Simulation summary

Task: estimate the r²SCAN shifted to the HSE06 gap result for the cadmium palladium oxide Cd2PdO4 in Pbam, #55.
Answer: refractive index at long wavelengths 2.53, electronic permittivity 6.40, refractive index at 589 nm 2.73, birefringence at long wavelengths 0.115, birefringence at 589 nm 0.145 and onset of direct absorption at 1 per μm 2.76 eV

Task: estimate the r²SCAN+rVV10 shifted to the HSE06 gap result for C12H8CuMo3N4O11 in P-1, #2.
Answer: refractive index at long wavelengths 1.93, electronic permittivity 3.72, refractive index at 589 nm 1.97, birefringence at long wavelengths 0.262, birefringence at 589 nm 0.286 and Abbe number 29

Task: estimate the r²SCAN+U+rVV10 shifted to the HSE06 gap result for RbInCrBr6 in P312.
Answer: refractive index at long wavelengths 2.02, electronic permittivity 4.08, refractive index at 589 nm 2.24, birefringence at long wavelengths 0.135, birefringence at 589 nm 0.418 and onset of direct absorption at 1 per μm 0.94 eV

Task: estimate the r²SCAN shifted to the HSE06 gap + SOC result for Rb2KAg3Bi2 in R-3m.
Answer: refractive index at long wavelengths 3.02, electronic permittivity 9.12, refractive index at 589 nm 4.45, birefringence at long wavelengths 0.140, birefringence at 589 nm 0.696 and onset of direct absorption at 1 per μm 1.52 eV

Q: What does r²SCAN+rVV10 shifted to the HSE06 gap give for K3FeAs2 in Ibam?
A: The refractive index at long wavelengths is 2.66, the electronic permittivity is 7.08, the refractive index at 589 nm is 3.07, the birefringence at long wavelengths is 0.294, the birefringence at 589 nm is 0.460 and the onset of direct absorption at 1 per μm is 1.50 eV.

Task: estimate the r²SCAN shifted to the HSE06 gap result for the barium lanthanum gold oxide Ba2LaAuO6 in Fm-3m, #225.
Answer: refractive index at long wavelengths 2.26, electronic permittivity 5.13, refractive index at 589 nm 2.37, Abbe number 16, onset of direct absorption at 1 per μm 3.76 eV and calculated onset above band gap 0.22 eV

Task: estimate the r²SCAN+U shifted to the HSE06 gap result for the sodium chromium molybdenum oxide Na2CrMoO4 in P2/m, #10.
Answer: refractive index at long wavelengths 2.08, electronic permittivity 4.31, refractive index at 589 nm 2.15, birefringence at long wavelengths 0.201, birefringence at 589 nm 0.245 and Abbe number 17

Q: What does r²SCAN+rVV10 shifted to the HSE06 gap give for Zn4TeSe3 in R3m?
A: The refractive index at long wavelengths is 2.56, the electronic permittivity is 6.54, the refractive index at 589 nm is 2.75, the birefringence at long wavelengths is 0.004, the birefringence at 589 nm is 0.082 and the onset of direct absorption at 1 per μm is 2.20 eV.

Task: estimate the r²SCAN+rVV10 shifted to the HSE06 gap result for Rb2Cd2Po2S in C2/m, #12.
Answer: refractive index at long wavelengths 2.51, electronic permittivity 6.30, refractive index at 589 nm 2.95, birefringence at long wavelengths 0.183, birefringence at 589 nm 0.401 and onset of direct absorption at 1 per μm 1.77 eV

Task: estimate the r²SCAN shifted to the HSE06 gap result for the sodium mercury oxide Na2HgO2 in I4/mmm, #139.
Answer: refractive index at long wavelengths 1.94, electronic permittivity 3.78, refractive index at 589 nm 2.01, birefringence at long wavelengths 0.402, birefringence at 589 nm 0.458 and Abbe number 18

Task: estimate the r²SCAN shifted to the HSE06 gap result for SrHgAs2O7 in P-1, #2.
Answer: refractive index at long wavelengths 1.85, electronic permittivity 3.43, refractive index at 589 nm 1.89, birefringence at long wavelengths 0.036, birefringence at 589 nm 0.039 and Abbe number 32

Task: estimate the r²SCAN+rVV10 shifted to the HSE06 gap result for Cs2CuCmBr6 in Fm-3m, #225.
Answer: refractive index at long wavelengths 1.84, electronic permittivity 3.37, refractive index at 589 nm 1.87, Abbe number 34, onset of direct absorption at 1 per μm 4.28 eV and calculated onset above band gap 0.59 eV

Task: estimate the r²SCAN+rVV10 shifted to the HSE06 gap result for RbHg2RuBr8 in P-1.
Answer: refractive index at long wavelengths 2.14, electronic permittivity 4.58, refractive index at 589 nm 2.31, birefringence at long wavelengths 0.235, birefringence at 589 nm 0.351 and onset of direct absorption at 1 per μm 2.07 eV

Task: estimate the r²SCAN+rVV10 shifted to the HSE06 gap result for C12H11N5O2S in Pc, #7.
Answer: refractive index at long wavelengths 1.93, electronic permittivity 3.73, refractive index at 589 nm 2.08, birefringence at long wavelengths 0.273, birefringence at 589 nm 0.353 and onset of direct absorption at 1 per μm 2.63 eV

Q: What does r²SCAN+rVV10 shifted to the HSE06 gap give for PbOs2O2Cl6 in Immm, #71?
A: The refractive index at long wavelengths is 3.27, the electronic permittivity is 10.7, the birefringence at long wavelengths is 2.594, the birefringence at 589 nm is 4.938, the onset of direct absorption at 1 per μm is 1.96 eV and the calculated onset above band gap is 0.03 eV.

Task: estimate the r²SCAN+U shifted to the HSE06 gap result for the strontium cobalt plutonium oxide SrCoPuO6 in P-31c, #163.
Answer: refractive index at long wavelengths 2.27, electronic permittivity 5.13, refractive index at 589 nm 2.42, birefringence at long wavelengths 0.246, birefringence at 589 nm 0.303 and onset of direct absorption at 1 per μm 2.70 eV

Q: What does r²SCAN+rVV10 shifted to the HSE06 gap give for AgAsP2Se6 in R-3, #148?
A: The refractive index at long wavelengths is 3.26, the electronic permittivity is 10.6, the refractive index at 589 nm is 4.30, the birefringence at long wavelengths is 0.499, the birefringence at 589 nm is 0.991 and the onset of direct absorption at 1 per μm is 1.94 eV.

Task: estimate the r²SCAN+rVV10 shifted to the HSE06 gap result for C10H8Br4CdN2 in P21/c.
Answer: refractive index at long wavelengths 1.85, electronic permittivity 3.43, refractive index at 589 nm 1.90, birefringence at long wavelengths 0.311, birefringence at 589 nm 0.344 and Abbe number 26

Task: estimate the r²SCAN+rVV10 shifted to the HSE06 gap result for Tl2InI3 in Immm.
Answer: refractive index at long wavelengths 2.49, electronic permittivity 6.21, refractive index at 589 nm 2.82, birefringence at long wavelengths 0.006, birefringence at 589 nm 0.026 and onset of direct absorption at 1 per μm 2.18 eV

Task: estimate the r²SCAN+rVV10 shifted to the HSE06 gap result for C15H10N2O in P-1, #2.
Answer: refractive index at long wavelengths 1.84, electronic permittivity 3.37, refractive index at 589 nm 1.90, birefringence at long wavelengths 0.391, birefringence at 589 nm 0.452 and Abbe number 17

Q: What does r²SCAN+rVV10 shifted to the HSE06 gap give for the barium palladium selenide Ba5PdSe4 in I4/mmm, #139?
A: The refractive index at long wavelengths is 2.74, the electronic permittivity is 7.49, the refractive index at 589 nm is 2.75, the birefringence at long wavelengths is 0.386, the birefringence at 589 nm is 0.211 and the onset of direct absorption at 1 per μm is 0.72 eV.

Task: estimate the r²SCAN+rVV10 shifted to the HSE06 gap result for LiCa2BiSe4 in P2/m.
Answer: refractive index at long wavelengths 2.75, electronic permittivity 7.56, refractive index at 589 nm 3.07, birefringence at long wavelengths 0.103, birefringence at 589 nm 0.166 and onset of direct absorption at 1 per μm 2.41 eV

Task: estimate the r²SCAN+U shifted to the HSE06 gap result for Na2MoReO6 in P21/c.
Answer: refractive index at long wavelengths 4.55, electronic permittivity 20.7, refractive index at 589 nm 0.50, birefringence at long wavelengths 0.750, birefringence at 589 nm 0.121 and onset of direct absorption at 1 per μm 0.64 eV

Q: What does r²SCAN shifted to the HSE06 gap give for CaSbO2At in Cmcm, #63?
A: The refractive index at long wavelengths is 2.30, the electronic permittivity is 5.29, the refractive index at 589 nm is 2.42, the birefringence at long wavelengths is 0.120, the birefringence at 589 nm is 0.154 and the Abbe number is 15.